Calculations on Sr$_2$BiTaO$_6$ [P2$_1$/c] with hybrid DFT (HSE06) yield a calculated band gap of 3.52 eV. Calculations on Cd$_2$Al$_6$Te$_{11}$ [C2] with the study of doping limits (r2SCAN+rVV10, against HSE06's band edges) yield a p-type doping limit above the valence-band top of 0.67 eV, a n-type doping limit below the conduction-band bottom of 0.76 eV and a lower doping limit of 0.67 eV. With DFT (r2SCAN), we obtain for Zr$_4$Ge$_3$ [I$\bar{4}$3d] a formation energy of -0.85 eV per atom. Calculations on Mn$_5$Ga$_3$ [Cmmm] with DFT (r2SCAN) yield a shear modulus of 55 GPa and a Young's modulus of 135 GPa. Calculations on BaPdSe [I4/mmm] with DFT (r2SCAN) yield a density of 5.60 g/cm³ and a cohesive energy of 4.10 eV/atom. With DFT (r2SCAN), we obtain for V$_2$GeP$_3$ [Cm] a bulk modulus of 139 GPa. Calculations on AgTa$_3$V$_2$O$_{13}$ [C2] with r2SCAN+rVV10 yield a net magnetic moment of 0.00 μB per atom. With r2SCAN+U, we obtain for the (01-12) surface of Tl2Cr3O12 [R-3] (on: cation) an adsorption energy of H2O on a metal or metalloid ion of -0.94 eV, an adsorption energy of NH3 on a metal or metalloid ion of -1.50 eV and an adsorption energy of H2O on a metal or metalloid ion less that of NH3 of 0.56 eV.